Computed values

When GaAlTe2 in P-6m2 is calculated with rVV10 (remark: doubtful: the gap is so narrow that the bands may be inverted), the electron effective mass m* is 0.45 m₀. We ran DFT (PBEsol) on Ba2Sr2AsSe2I in P2/m and found that its electron effective mass m* is 0.36 m₀. When Al1 B1 N2 in R3m is calculated with DFT (PBEsol), the electron effective mass m* is 0.40 m₀. We ran optPBE-vdW on Ag2 Mn1 Se4 Zr1 in Fmm2 (remark: doubtful) and found that its electron effective mass m* is 1.36 m₀. We ran DFT (PBEsol) on Cd3 S1 Te4 Zn2 in R3m and found that its electron effective mass m* is 0.07 m₀. When F1 Na1 Ra1 S1 in P4/nmm is calculated with DFT (r2SCAN), the electron effective mass m* is 0.31 m₀. We ran DFT (r2SCAN) on Br3 I1 Rb4 in Cmmm and found that its electron effective mass m* is 0.38 m₀. When Mo4S7Se in Cm is calculated with DFT (r2SCAN), the electron effective mass m* is 0.63 m₀. When Ca4 S5 Se1 in Cm is calculated with DFT (PBEsol) (remark: doubtful), the electron effective mass m* is 0.31 m₀. When Cs2 I4 In1 Rb1 in P2/m is calculated with r2SCAN+rVV10 (remark: doubtful), the electron effective mass m* is 0.55 m₀. When Be1 Cd1 Hg2 Te4 in P4̄2m is calculated with DFT (PBEsol), the electron effective mass m* is 0.04 m₀. We ran TASK on TiGe2O6 in P-31m and found that its electron effective mass m* is 1.57 m₀. When Ca1 K2 O7 Ta2 in I4/mmm is calculated with DFT (PBEsol), the electron effective mass m* is 0.43 m₀. We ran DFT (r2SCAN) on Lu5 O12 Tl1 W1 in P1 and found that its electron effective mass m* is 1.96 m₀. We ran DFT (PBEsol) on Al1 Cd1 In1 O4 in Imma and found that its electron effective mass m* is 0.22 m₀. We ran hybrid DFT (HSE06) on Ag1 Rh1 S2 in R3̄m and found that its electron effective mass m* is 0.32 m₀. We ran DFT (PBEsol) on B2 Ba1 Ca1 O5 in C2 and found that its electron effective mass m* is 0.62 m₀. We ran DFT (LDA) on C4 Ca1 Mg1 in Cmmm and found that its electron effective mass m* is 0.47 m₀. When Ag2SiS3 in Cc is calculated with PBEsol+D3, the electron effective mass m* is 0.19 m₀. When Ag2 Cd1 S4 Si1 in I4̄2m is calculated with optPBE-vdW, the electron effective mass m* is 0.18 m₀. When Cd1 Pb1 S1 Se1 in P3m1 is calculated with TM, the electron effective mass m* is 0.22 m₀. We ran MS0 on Ag2 I4 Pb1 in C2/m and found that its electron effective mass m* is 0.41 m₀. We ran hybrid DFT (HSE06) on Cd3 Hg1 S1 Te3 in P3m1 and found that its electron effective mass m* is 0.08 m₀. We ran vdW-DF3-opt1 on As1 Na2 Rb1 in Fm3̄m and found that its electron effective mass m* is 0.06 m₀. We ran DFT (r2SCAN) on Ge3 Si2 Sn1 in I4̄m2 (remark: doubtful) and found that its electron effective mass m* is 0.22 m₀. When Ba2 O6 Sb1 Y1 in R3̄ is calculated with DFT (LDA), the electron effective mass m* is 0.44 m₀. We ran HSE06+D3(BJ) on Sc2InSbTe6 in Cm and found that its electron effective mass m* is 0.31 m₀. We ran DFT (r2SCAN) on KLiZnSe2 in I-4m2 and found that its electron effective mass m* is 0.22 m₀. We ran DFT (PBEsol) on Al2 N4 Sc1 Y1 in P2/m (remark: doubtful) and found that its electron effective mass m* is 0.34 m₀. We ran DFT (PBEsol) on As1 B4 P2 Sb1 in Amm2 (remark: doubtful) and found that its electron effective mass m* is 0.32 m₀. We ran vdW-DF3-opt1 on C2 K1 N2 Na1 in C2/c and found that its electron effective mass m* is 0.97 m₀. When Mg2 O8 Zr3 in C2/m is calculated with DFT (r2SCAN) (remark: doubtful), the electron effective mass m* is 1.33 m₀.